Computed values

Q: What does r2SCAN with HSE06 band edges give for a Ge-on-S antisite (GeS) in Ag2BeGeS4 (I-4)?
A: The charge-state transition level (+2/+1) referenced to the VBM is 0.39 eV, the charge-state transition level (+2/+1) under the CBM is 2.27 eV, the charge-state transition level (+1/0) referenced to the VBM is 0.97 eV, the charge-state transition level (+1/0) under the CBM is 1.69 eV, the charge-state transition level (0/−1) referenced to the VBM is 1.68 eV and the charge-state transition level (0/−1) under the CBM is 0.98 eV.

Task: estimate the HSE06 result for F at the S position (FS) in potassium lanthanum sulfide (R-3m).
Answer: charge-state transition level (+1/0) referenced to the VBM 3.42 eV and charge-state transition level (+1/0) under the CBM 0.07 eV

Q: What does r2SCAN with HSE06 band edges give for a H interstitial defect (H(i)) in CuMg2GaSe4 (I-42m) (remark: further charges may be stable)?
A: The charge-state transition level (+1/−1) referenced to the VBM is 1.34 eV and the charge-state transition level (+1/−1) under the CBM is 0.87 eV.

Task: estimate the HSE06 result for a N monovacancy (VN) in calcium carbodiimide (R-3m).
Answer: charge-state transition level (+1/0) referenced to the VBM 3.90 eV, charge-state transition level (+1/0) under the CBM 0.92 eV, charge-state transition level (0/−1) referenced to the VBM 4.49 eV and charge-state transition level (0/−1) under the CBM 0.33 eV

Q: What does r2SCAN+rVV10 with HSE06 band edges give for Ni at the Mg position (NiMg) in ordered MgBr0.5Cl1.5 (R-3m) (on the 9e position, fractional coordinates 0.5, 0, 0)?
A: The charge-state transition level (+1/0) referenced to the VBM is 0.73 eV, the charge-state transition level (+1/0) under the CBM is 5.79 eV, the charge-state transition level (0/−1) referenced to the VBM is 4.66 eV, the charge-state transition level (0/−1) under the CBM is 1.86 eV, the charge-state transition level (−1/−2) referenced to the VBM is 6.32 eV and the charge-state transition level (−1/−2) under the CBM is 0.20 eV.

Task: estimate the r2SCAN result for C at the As position paired with Cu at the Ga position (CAs–CuGa) in gallium monoarsenide.
Answer: charge-state transition level (−1/−2) referenced to the VBM 0.34 eV and charge-state transition level (−2/−3) referenced to the VBM 0.69 eV

Q: What does r2SCAN with HSE06 band edges give for N at the O position (NO) in eulytine-type bismuth orthogermanate?
A: The charge-state transition level (+1/0) referenced to the VBM is 0.82 eV, the charge-state transition level (+1/0) under the CBM is 4.14 eV, the charge-state transition level (0/−1) referenced to the VBM is 1.68 eV and the charge-state transition level (0/−1) under the CBM is 3.27 eV.

Q: What does r2SCAN+rVV10 with HSE06 band edges give for Ni on Zn's site in ZnTe (F-43m)?
A: The charge-state transition level (0/−1) referenced to the VBM is 1.13 eV, the charge-state transition level (0/−1) under the CBM is 1.19 eV and the charge-state transition level (−1/−2) under the CBM is 0.15 eV.